| formula | space group | system | method | remark | result |
|---|---|---|---|---|---|
| ZnCdSn₂S₂Cl₄ | C2/m, No. 12 | - | MS-B86bl | doubtful: it includes the strain energy of another functional's geometry | mixing enthalpy with respect to Cmcm CdSnSCl₂ and Cmcm ZnSnSCl₂ -3.020 meV per atom |
| Ba2Rh3PdSb4 | C222 | Ge substituting for Sb (site 2 of 3), 1 in 12 | r2SCAN | - | density of states N(E) averaged over approximately EF ± 0.4 eV 0.618 states/eV per atom |
| Zr2RuGe2 | P4/mbm | neutral Ru vacancy, 30-atom cell | HSE06 | - | density of states N(E) averaged over approximately EF ± 0.4 eV 0.266 states/eV per atom |
| V₆WO₁₂(101̄1) slab | R3̄, No. 148 | t_film = 11.2 Å | PBEsol | - | total magnetic moment per atom 0.63 μ_B/atom |
| RuPt₄Pd | P4/mmm, No. 123 | neutral point defect V_Pd, 54-atom supercell | r2SCAN | - | average nearest-neighbor outward relaxation at the defect site -0.051 Å; maximum change in position of a host atom 0.074 Å |
| InCu₃Au₄Sn₄(100) slab | C2/m, No. 12 | t_film = 19.9 Å | HISS | doubtful: it includes the strain energy of another functional's geometry | surface energy σ 0.72 J/m^2 |
| Ta₅Rh₄Pt(110) slab | P4/mmm, No. 123 | t_film = 4.0 Å | r2SCAN | - | vacuum work function 4.16 eV |
| MoMn₂B₄ | Immm, No. 71 | - | HSE06 | - | calculated Eg 0.00 eV |
| Gd₂Ge₂O₇ | C2/m, No. 12 | - | r2SCAN | doubtful | hole conductivity effective mass (directional harmonic mean) 2.284 m_e |
| MnOF₂(010) slab | P2₁/c, No. 14 | t_film = 4.9 Å | HSE06 | - | calculated Eg 1.97 eV |
| AlSb | - | point defect Fe_Al, 1 in every 27 substituted | PBEsol | doubtful | energy of substitution 2.12 eV |
| Ti3TaAl2N2 | P3m1 | neutral Al vacancy (next to 6 Al and 6 Ti), 32-atom cell | r2SCAN | - | density of states N(E) averaged over approximately EF ± 0.4 eV 0.509 states/eV per atom |
| delta-Sb₂Te | - | point defect P_Te (6-fold site), 1 in every 12 substituted | HSEsol | - | density of states N(E) averaged over approximately EF ± 0.4 eV 0.133 states/eV per atom |
| In₆NP₅ | Pmm2, No. 25 | - | HISS | - | calculated widest DOS gap near the Fermi level EF 0.694 eV; calculated HOMO-LUMO energy gap ΔEHL 0.694 eV |
| Hf5ZrFe2 | Cm | - | r2SCAN | doubtful: the cells may differ in a second way, such as a distortion that only some of them made, so their differences needn't come from the stated change | mean nearest-neighbour distance 2.582 Å; lattice angle β of the conventional cell 94.06 °; average distance between Zr and its 2 nearest neighbours 2.657 Å; average distance between Hf and its 2 nearest neighbours 2.576 Å |
| RuTlTeO6 | P312 | - | PBEsol+DMFT | - | calculated Eg 0.00 eV |